Computed values

## SiF2 adsorbed on Mo/Si-terminated tetragonal MoSi2(110)
rev-vdW-DF2 results
minimum bond length from adsorbed-species silicon to surface molybdenum: 2.37 Å
d(F–Si) in the adsorbate: 1.61 Å

## Al(C₂H₅)Br₂ at Al-terminated ZrAl₃(110) (D0₂₃ phase)
optB88-vdW//rev-vdW-DF2 results
remark: the same calculation in rev-vdW-DF2 missed its lab check
energy of adsorption (negative = exothermic): -2.09 eV
formation energy referenced to solid Al and gas-phase HBr, CH₄ and H₂: -3.08 eV

## amorphous SiO₂ sandwiched between TaN(001) electrodes with 4.0 additional O atoms/nm², Ta atom (bonded to 1 O at 2.04 Å and 5 N at 2.07 to 2.31 Å; bonded to the added O; 2.1 Å into the electrode from the electrode's outer plane) at interstitial O (3.3 Å into the electrode from the electrode's outer plane) in a stack
PBEsol ΔSCF on r²SCAN geometries results
remark: atoms' shifts narrowly missed their lab check; one small model of the interface; includes a wider rearrangement of the stack
change in the same atom's Ta 4f binding energy on introducing the defect: 0.35 eV
Ta 4f initial-state shift referenced to the same atom without the defect: 0.24 eV
Ta 4f chemical shift due to final-state effects, relative to the same atom in the defect-free system: 0.11 eV

## H_i near the Si₃N₄/GaN interface, both polar faces of GaN, 4.9 Å into the GaN from interface 2, the N face, (000-1), of GaN against Si3N4, bonded to 1 N at charge +1, bonded to 3 Ga at charge -1
hybrid DFT (HSE06) results
remark: one site in one model; this method missed its lab check
isotropic 1H hyperfine parameter at the most spin-polarized atom in charge state 0: 1189.6 MHz

## Sn at the Σ9 (114)[1-10] symmetric tilt grain boundary in fcc Ir, 0.8 solute atoms per nm²
DFT (r2SCAN) results
remark: this method missed its lab check; a lower structure may exist
E_seg at the most stable site (reference: most stable site in bulk Ir, negative = bound): -1.17 eV

## macedonite (PbTiO₃), Mn replacing Ti (Mn_Ti)
r²SCAN with HSE06 band edges results
remark: not converged with the cell's size; less sure for a partly filled d or f shell; a charge may not be stable; the host's gap is unsure; this method missed its lab check
(+/0) defect level above the top of the valence band: 0.04 eV
donor ionization energy (+/0): 3.02 eV

## a free-standing (111) film of 6 cation layers cut from monoclinic (P21/c) ZrO2, bare, doped with 2 N for O and 1 O vacancy per 49 Å² cell, dopants in the outermost cation layer
LDA on r²SCAN+rVV10 geometries results
remark: the same calculation in r2SCAN+rVV10 missed its lab check
segregation energy relative to the middle of the film (negative if favorable): -0.572 eV per N

## pristine Co(0001) slab, band of the C-C stretch of CH bonded to two C (mixed with the bend of CH bonded to two C; bend of CH bonded to two C and two Co; the 3rd highest in wavenumber of 4 such; one mode per cell) at the reacting site after the step aniline → NHPh* + H* (aniline dissociates at a bond to H), 0.8 nm² cell
rev-vdW-DF2 results
remark: such values missed their lab check in r2SCAN+rVV10; the product may have lower forms
harmonic wavenumber: 978 cm-1

## the reaction SiCl4* → SiCl3* + Cl* on Si-terminated C54-TiSi2(111) precovered with 5.9 I per nm², 1.36 nm² cell
RPBE//rev-vdW-DF2 results
remark: the layer has a lower arrangement that the search missed; the barrier may be too high, as the path starts above the reactants' lowest state; the layer rearranges into a higher form than its reference, and a lower one may exist; DFT didn't follow the whole path; the reactant is unbound in this method, so this means little
energy barrier for the surface reaction from the adsorbed initial state: 2.61 eV

## GaSb:Ge (F-43m, N_Ge = 2.7×10²⁰ cm⁻³, 1.56% of Ga sites), periodic array of neutral dopants, at the undoped r2SCAN+rVV10 lattice, no spin-orbit coupling
TASK on r²SCAN geometries results
remark: the same calculation in HSE06 missed its lab check
BM shift (undoped host, RBA, same electron density n): 0.464 eV
optical effective mass of the undoped host in the rigid-band approximation at the same electron concentration: 0.160 mₑ
rigid-band unscreened plasma energy of the pristine host at equal electron density: 1.54 eV

## a 6-atom W cluster on bare hexagonal La2O3(0001), unreacted with the surface
r²SCAN+rVV10 results
remark: this method missed its lab check; rests on an intact structure that is metastable against reacting with the surface; the flat form isn't level
E(heaped or upright) − E(flat-lying): -0.87 eV

## InAl3P4 [P-43m], interstitial Si, an ordered alloy, in the growth that favours it most, with chemical potentials relative to the elements of 0 eV for Si
r²SCAN with HSE06 band edges results
remark: a lower state may be missing; the guest may have taken a host atom's site; an unsure finite-size correction; not checked against measurements
E_form at the VBM (q = +4): 0.09 eV

## hydroxylated α-cristobalite SiO₂(101) (single silanols, 4.9 OH/nm²), band of the skeletal bend at CH bonded to two C and Hf (mixed with the bend of CH bonded to two C and Hf; the higher in wavenumber of 2 such; 3 modes per cell) at the reacting site after the step O-Hf(C5H5)2Cl* + H2O → O-Hf(C5H5)2(OH)* + HCl (earlier: HfCp2Cl2 binds at O-H and loses Cl as HCl), 1.6 nm² cell
DFT-PBEsol results
remark: not checked against measurements; another conformer than in r2SCAN+rVV10; the product may have lower forms; rough, from few k-points
per-cell infrared absorption intensity summed over x and y in the surface plane: 4.2 km/mol

## pristine copper (110) substrate, C atom (in C2H6Al; bonded to 3 H and Al, and to Cu of the surface) of the adsorbed product of the step AlMe3 → AlMe2* + Me*, coverage 0.93 per nm²
r²SCAN+rVV10 results
remark: the product may have lower forms
smallest bonded C–H distance: 1.09 Å
longest C–H bond: 1.11 Å
C–Al bond length: 2.04 Å
C–Cu bond length to the surface: 2.27 Å
vertical distance above the highest heavy atom of the adsorbate-free surface: 2.3 Å

## adatom of K on free-standing pentagonal monolayer PdSe₂
r²SCAN+rVV10 results
remark: not checked against measurements
binding energy of the free neutral atom to the sheet (positive if bound): 2.14 eV

## a-Ga-Zn-O (cation ratio Ga:Zn = 1:2), Zn atom (bonded to 5 O; 3.76 Å from the defect) at an O vacancy holding one H (charge -1; as H on metal; the missing O was bonded to 1 Ga and 3 Zn; nearest metals Zn at 1.8 Å, Zn at 1.9 Å, Ga at 2.3 Å, Zn at 2.4 Å and Zn at 3.3 Å)
HSE06 on r²SCAN geometries results
remark: such values missed their lab check; a learned potential made the glass; metals trap two of the electrons, and in HSE06 such forms are almost never as stable as charge +1; includes a lasting rearrangement of the glass
C_Q(⁶⁷Zn): -12.5 MHz

## a shorted capacitor of polar (Pca21) Hf0.5Zr0.5O2 (001) between O-ended RuO2(100) electrodes, 8 cation planes thick, ordered alloy, rutile RuO2 strained to fit the film, abrupt single-domain model, polarization counted from cubic fluorite, with 1/2 O added for each outermost cation at its top interface, polarized toward the top interface, planes counted from the interface that the polarization points away from
r²SCAN+rVV10 results
remark: not checked against measurements
mean Bader charge per cation in cation plane 7: 2.66 e
mean Bader charge per cation in cation plane 8: 2.64 e

## adsorbate-free ZrN(100), ordered monolayer of the carboxylic acid C5H10O2 (R-COOH → RCOO* + ½ H2, R = butyl), 4.77 molecules per nm², 1 per cell
optB88-vdW on rev-vdW-DF2 geometries results
remark: this kind of calculation missed its lab check; such changes were mostly too negative; noisy by about 0.05 eV
WF shift vs. uncoated substrate: 0.19 eV

## ZnF₂ surface with (101) orientation, reaction Zn(CH3)* + F* + CH4(g) → Zn(CH3)2* + HF(g) at a top Zn atom (originally bonded to 5 F), 1.32 nm² cell
ωB97M-V//r²SCAN+rVV10 results
remark: not checked against measurements; a state may be metastable
reaction energy of the ligand uptake step: 2.20 eV

## HfZrO₄ [Pc], vacancy–Ta defect pair (V_O–Ta_Hf), polar orthorhombic phase, Hf and Zr in alternate (001) planes, charge -2, spin 1/2, on the O site with 1 Hf and 2 Zr at a mean 2.11 Å, about C1 symmetry, nucleus: O with 2 Zr at 2.08 to 2.20 Å, 1 Hf at 2.15 Å and 1 Ta at 2.38 Å, 2.38 Å from the atom with the most spin
r²SCAN on HSE06 geometries results
remark: in a test radical the isotropic part was over 25% off the all-electron value
¹⁷O Fermi contact term: -10.6 MHz
¹⁷O dipolar hyperfine coupling T (A∥ = a_iso + 2T): -2.93 MHz

## Si [Fd3̄m], interstitial V at the 90° Shockley partial, Burgers vector 1/6⟨112⟩, line along ⟨110⟩, glide plane (111), core structure: glide set, with the double-period reconstruction, one defect per 15.4 Å of line
dielectric-dependent r²SCAN hybrid on r²SCAN geometries results
remark: the same calculation in r2SCAN missed its lab check
dislocation binding energy of the defect with charge +1, positive if attractive: 0.41 eV

## a-Ga-Zn-O (cation ratio Ga:Zn = 5:1), O atom (neighbours Ga at 1.85 Å (which has 4 O), Ga at 1.88 Å (4 O), Ga at 1.93 Å (4 O); 2.43 Å from the defect) at an O vacancy (charge +2; the missing O was bonded to 3 Ga; nearest metals Ga at 2.0 Å, Ga at 2.1 Å, Ga at 2.7 Å, Ga at 2.7 Å and Zn at 3.2 Å)
r²SCAN with a full core hole results
remark: such values missed their lab check; a learned potential made the glass
change in oxygen K-edge X-ray absorption onset energy from that of the same atom without the defect: 0.12 eV
O K-edge XAS centroid shift vs. the same atom in the defect-free structure: -0.09 eV

## uncovered Pt(111) surface, reaction Ni(CO)4 → Ni(CO)3* + CO* (dissociative adsorption), 1.07 nm² cell
rev-vdW-DF2//r²SCAN+rVV10 results
remark: r2SCAN+rVV10 missed its lab check on barriers; its electronic state is in doubt
E_a (relative to the adsorbed state): 0.04 eV
transition-state energy relative to the separated reactants: -2.74 eV
E_a,rev: 0.32 eV

## In-Ga-Zn oxide (amorphous, 1:2:1 metal atomic ratio), O atom (bonded to 1 In and 2 Ga at 1.88 to 2.15 Å), defect-free, quenched sample 7
LAK on r²SCAN geometries results
remark: such values missed their lab check; a learned potential made the glass; the sign means little, as η is near 1
¹⁷O QCC (C_Q): -3.52 MHz